tetragonal ordered Ga₀.₅Al₀.₅Sb (I-42d), point defect Si_Al, in the growth environment that most promotes this defect / r2SCAN+rVV10 with HSE06 band edges / formation energy at the VBM for charge state +1 0.18 eV / formation energy at the VBM for charge state 0 1.57 eV / formation energy at the VBM for charge state -1 2.70 eV / formation energy at the VBM for charge state -2 4.63 eV
monoclinic CuTh₂(PO₄)₃ (C2/c), (100) surface, terminated by half a plane of O, with P beneath, from the bulk band edges / DFT-HSE06 / ionisation energy 6.59 eV
zinc-blende ZnS (F-43m), Zn on S's site / r2SCAN with HSE06 band edges / emission bandwidth at 300 K for hole capture by a center of charge +1 0.41 eV
monoclinic ordered CuGa₀.₅Al₀.₅SeS (C2), (110) surface, Cu-terminated, with S, Cu, Se and Ga beneath, from the bulk band edges / DFT-r2SCAN / EA 3.95 eV
triclinic CuAuF₅ (P-1), (01-1) surface, F-terminated, with F and CuAuF beneath / DFT-r2SCAN / outward relaxation of surface F atoms relative to the slab center 0.03 Å
orthorhombic CoB (Pnma), (210) surface, B-terminated, with Co beneath / DFT-r2SCAN / vacuum work function 5.33 eV
B1 PbTe, (210) surface, terminated by half a plane of PbTe, with PbTe beneath, from the bulk band edges / r2SCAN+rVV10 / ionisation energy 4.79 eV [lab value: PbTe (Fm-3m): ionisation energy = 5 eV (photoemission threshold)]
monoclinic Ag₂HgGeTe₂S₂ (C2), point defect Sb_Ge, in the growth environment that most promotes this defect / r2SCAN+rVV10 with HSE06 band edges (remark: further charges may be stable) / formation energy at the VBM for charge state +1 0.13 eV / formation energy at the VBM for charge state 0 0.86 eV / formation energy at the VBM for charge state -1 1.58 eV
rhombohedral Ba₃V₂O₈ (R-3m), point defect F_O, on the 6c site with fractional coordinates (0, 0, 0.33) / r2SCAN with HSE06 band edges / unpaired-electron count n_unp at a net charge of +1 0.00 / unpaired-electron count n_unp at a net charge of 0 1
Li2PoBr6 (P-31m) / r2SCAN+rVV10 / closest Li–Br contact distance 2.73 Å / closest Po–Br contact distance 2.78 Å
monoclinic C₆H₁₂N₂O₆P₂Zn₂ (P2₁/c), (011) surface, terminated by half a plane of C, with ONH₃ beneath, from the bulk band edges / DFT-HSE06 / EA -0.67 eV
monoclinic SrP₂ (P2₁/c), electron self-trapping / DFT-r2SCAN (remark: no self-trapped carrier was found) / self-trapping energy 0.00 eV
monoclinic BaSrTiS₄ (P2₁/m), point defect V_Ti, in the growth environment that most promotes this defect / r2SCAN+rVV10 with HSE06 band edges (remark: further charges may be stable) / formation energy at the VBM for charge state -4 10.20 eV
Sr2(CN2)Cl2 (C2/m), Co on Sr's site, in the growth that favours it most / r2SCAN with HSE06 band edges (remark: further charges may be stable) / formation energy at the VBM for charge state -3 17.58 eV
SbP5O14 (Pnma), N on O's site, site 8d at 0.12 0.5 0.68 / DFT-HSE06 / ε(0/1-) − E_v 1.01 eV / E_c − ε(0/1-) 5.31 eV
hexagonal Zr₅Sn₃B (P6₃/mcm), (11-20) surface, Zr-terminated, with 2 Sn beneath / DFT-r2SCAN / outward relaxation of surface Zr atoms relative to the slab center -0.24 Å